Calculated properties

* WMo (space group Cmme), (110) surface, 5.1 Å film: PBEsol work function φ 4.3 eV
* Fe3C2 (space group I4/mmm): PBEsol magnetization M 0.8 μB per atom
* ZrMoCN (11-20) (space group P3m1, #156), d_slab = 6.0 Å: LDA work function φ 3.9 eV
* Heusler LaCu2In (110), d_slab = 4.8 Å: PBEsol work function φ 2.8 eV
* AsPTe3 (space group C2/m), sheet, 2 layers: optB86b-vdW calculated direct band gap 0.605 eV
* VTaSe4 (space group Cmmm), (010) surface, 8.9 Å film: PBEsol magnetization M 0.3 μB per atom
* KNaSe (110) (space group F-43m, #216), d_slab = 10.3 Å: r2SCAN γ_surf 0.2 J/m2
* NbWS2Se2 (space group P3m1, #156): PBE density of electronic states g(E) within roughly 0.4 eV on either side of the Fermi level 0.386 states/eV per atom
* InGa4As5 (100) (space group Imm2, #44), d_slab = 8.3 Å: PBE ionization potential (IP) 4.9 eV
* AlBAs2 (11-20) (space group R3m, #160), d_slab = 9.3 Å: HSE06 calculated bandgap energy 1.1 eV
* CoNiSi2As2 (space group R3m, #160): PBE unit-cell edge length a 4.082 Å, cell length c 18.54 Å
* MnNiAs2O6 (space group R3m, #160): PBEsol formation energy per atom -1.2 eV/atom
* Ti3IrSi4 (space group Pm, #6), Ga dopant on a Si site (site 1 of 4), x_Ga = 6.25%: r2SCAN unit-cell edge length a 4.907 Å, b lattice parameter 3.783 Å, cell length c 6.223 Å, average distance from the impurity site to the 9 nearest atoms 2.621 Å, volume change per atom 0.471 %
* LaB6 (110) (space group Pm-3m, #221), d_slab = 8.8 Å: PBE γ_surf 2.8 J/m2
* Cs2IBr (space group P4/mmm, #123): LDA Debye temperature from elastic constants 109.3 K
* Al2AsSb (space group P3m1, #156): PBEsol V/N 26 A^3/atom
* CoCuGe2 (100) (space group Pmn2_1, #31), d_slab = 5.2 Å: PBEsol work function φ 4.4 eV
* W2Mo2S7Se (space group Pm, #6): PBE+D3(BJ) unit-cell edge length a 5.490 Å, b lattice parameter 3.170 Å, cell length c 12.28 Å
* 2H-CuInO2 (space group P6_3/mmc, #194): PBEsol formation energy per atom -1.2 eV/atom
* HfZrTiN3 (space group P3m1), Bi substituting for Ti, 1 in 4: rev-vdW-DF2 density of electronic states g(E) within roughly 0.4 eV on either side of the Fermi level 0.373 states/eV per atom
* In5P2AsSb2 (space group Cm), neutral In vacancy (next to 1 As and 3 Sb), 30-atom cell: r2SCAN mean outward relaxation of the nearest neighbours around the defect -0.480 Å, max. displacement of host atoms 0.553 Å
* V2NbTa2C5 (001) (space group Immm, #71), d_slab = 15.3 Å: r2SCAN calculated bandgap energy 0.0 eV
* Ga3PAsSb (11-20) (space group P3m1, #156), d_slab = 6.1 Å: PBE calculated direct band gap 0.345 eV
* Mo3Fe3Al2C2 (space group P-4m2), Cr substituting for Mo (site 2 of 2), 16.7% Cr: LDA density of electronic states g(E) within roughly 0.4 eV on either side of the Fermi level 0.963 states/eV per atom, spin polarization around the Fermi energy -21.85 %, net spin magnetization integrated over the cell 9.411 Bohr magnetons, maximum local spin moment 1.609 Bohr magnetons